Task: estimate the r2SCAN on r2SCAN+rVV10 geometries result for a surface O atom (bonded to 2 Si; 1.9 Å below the surface's top heavy atom; one of 4 alike) of α-cristobalite-type SiO2(101) with a surface chlorine concentration of 4.9 × 10¹⁸ atoms m⁻².
Answer: ground-state QTAIM charge of O -1.61 e and q_Bader(O) with the core hole (hole charge included) -0.89 e

Q: What does r²SCAN give for an O atom (bonded to 1 In, 1 Ga and 1 Zn; 1.90 Å from the defect) at interstitial H (charge -1; as a hydroxyl; nearest metals Ga at 2.3 Å, Ga at 2.4 Å, Zn at 2.4 Å, In at 2.6 Å and Zn at 2.7 Å) in amorphous InGaZnO4 (a-InGaZnO4) (remark: such values missed their lab check; a learned potential made the glass; it may ionize in a larger cell; metals trap two of the electrons, and in HSE06 such forms are almost never as stable as charge +1; includes a lasting rearrangement of the glass)?
A: The ¹⁷O NMR quadrupolar coupling parameter C_Q is 4.48 MHz and the EFG asymmetry parameter η is 0.24.